Calculated properties

bare W(110), band of the skeletal bend at C bonded to O and three W (mixed with the W-C stretch of C bonded to O and three W; skeletal bend at W bonded to C, O and 10 W; one mode per cell) at the reacting site after the step Ru(dmbd)(CO)3 → Ru(dmbd)(CO)2* + CO* (dmbd = 2,3-dimethylbutadiene), 1.1 nm² cell by rev-vdW-DF2 (remark: not checked against measurements; the product may have lower forms) -> infrared intensity (per cell, field normal to the surface) 0.0 km/mol
bare CoO(100), reaction Co* + 2 CH3COOH(g) → Co vacancy holding 2 H + Co(CH3COO)2(g) at a top Co atom (originally bonded to 5 O), 1.42 nm² cell by r2SCAN+rVV10 (remark: this method missed its lab check on which materials etch; a structure isn't fully relaxed; another spin state is close in energy) -> overall reaction energy per atom removed 0.35 eV
CF adsorbed on CN-precovered Ru(0001) with 3.9 CN per nm², in-plane cell area 1.02 nm² by rev-vdW-DF2 -> shortest bond from adsorbate C to surface Ru 2.01 Å, C-F bond length within the adsorbate 1.32 Å
SiH3SiHSiH3 adsorbed on Si-terminated MnP-type RhSi(011) (axes b < a < c) precovered with 12.6 Si per nm², in-plane cell area 1.58 nm² by rev-vdW-DF2 (remark: the search may have missed a lower arrangement of the layer) -> net Bader charge on the adsorbate 0.05 e, work function change on adsorption -0.09 eV, highest harmonic wavenumber of the adsorbate 2162 cm-1
gas-phase protolysis Ti(N(CH3)2)3Cp + CH3OH → Ti(N(CH3)2)3(CH3O) + CpH by transition-state theory with Eckart tunneling on r2SCAN-D4//ωB97X-D3(BJ) (remark: the same calculation in ωB97M-V missed its lab check on rates; part of the path wasn't followed, so the barrier may be higher) -> log10 of the rate constant in cm³ molecule⁻¹ s⁻¹ (100 °C, high-pressure limit) -20.6, log10 of the rate constant in cm³ molecule⁻¹ s⁻¹ (200 °C, high-pressure limit) -19.4, log10 of the rate constant in cm³ molecule⁻¹ s⁻¹ (300 °C, high-pressure limit) -18.6, log10 of the rate constant in cm³ molecule⁻¹ s⁻¹ (400 °C, high-pressure limit) -18.1
Co interstitial in a-Hf2Si2O5N2, charge q = +1, E_F − E_VBM = E_g/2, mean of the per-cell minimum-energy sites by r2SCAN (remark: not checked against measurements; a learned potential made the glass) -> solution energy (against bulk Co) 1.40 eV, solution energy (against a free Co atom) -3.23 eV
borosilicate glass with an atomic ratio B:Si = 4:15 (modeled as Si30B8O72), reaction B-O + H2 → B-H + H-O of one molecule with one B-O bond, local environment of one typical 1.37 Å bond: 3 O around the attacked B, 1 B and 1 Si around the departing O, with a 118° bond angle at the latter by PBE0-D3(BJ) on r2SCAN+rVV10 geometries (remark: the glass is a bond-switching model; the attacked bond doesn't fully break) -> calculated gap of the cell at Γ (at the transition state) 8.06 eV, calculated gap of the cell at Γ (in the product) 7.47 eV
aqueous conversion of [VCl2(OH)2(H2O)2]⁻ (octahedral, triplet) to [VCl2(OH)2(H2O)]⁻ (trigonal bipyramidal, triplet), mass-balanced with liquid-phase water by r2SCAN-D4/SMD//B3LYP-D4 with no outer waters (remark: not checked against measurements) -> standard Gibbs energy change at 25 °C -8.8 kJ/mol
the gas-phase protolysis Ta((CH3)3CN)(N(CH3)2)3 + CH3CH(CH3)OH → Ta(CH3CH(CH3)O)((CH3)3CN)(N(CH3)2)2 + HN(CH3)2 by transition-state theory with Eckart tunneling on PW6B95-D3(BJ)//ωB97X-D3(BJ) (remark: the same calculation in ωB97M-V missed its lab check on rates; overstated, as the saddle lies below the reactants) -> log10 of the rate constant in cm³ molecule⁻¹ s⁻¹ (100 °C, high-pressure limit) -13.5, log10 of the rate constant in cm³ molecule⁻¹ s⁻¹ (200 °C, high-pressure limit) -14.1, log10 of the rate constant in cm³ molecule⁻¹ s⁻¹ (300 °C, high-pressure limit) -14.5, log10 of the rate constant in cm³ molecule⁻¹ s⁻¹ (400 °C, high-pressure limit) -14.7
otherwise clean Si(001)-2×1, with one Ge atom just under the site, reaction SiH2Cl* → SiHCl* + H* (decomposition of an adsorbed fragment; the group's H moves to a surface Si atom that is three or more bonds from its site, and its Si atom bonds to a surface Si atom that is two bonds from its site) at the two atoms of one dimer (Si-SiH2Cl and Si-Cl), 2.36 nm² cell by HSE06-D3(BJ)//r2SCAN+rVV10 (remark: not checked against measurements; a bare dimer is flat rather than buckled in some state; its electronic state is in doubt; the reference surface relaxed to a lower form) -> reaction energy -0.48 eV
gallium arsenide, Pt_{i} defect, neutral charge state by PBEsol (remark: rough, as an atom is too loosely held to be harmonic) -> stretching force constant between Pt and Ga (the 3 nearest Ga) 4.7 eV/Å², stretching force constant between Pt and As (the 3 nearest As) 4.2 eV/Å²
diamond cubic Si (Fd-3m), Be on Si's site, charge -1, spin 1/2, about Cs symmetry by PBEsol on HSE06 geometries (remark: probably depends on the cell's size) -> net spin on all the Be atoms 0.07 electrons, net spin on all the Si atoms 0.93 electrons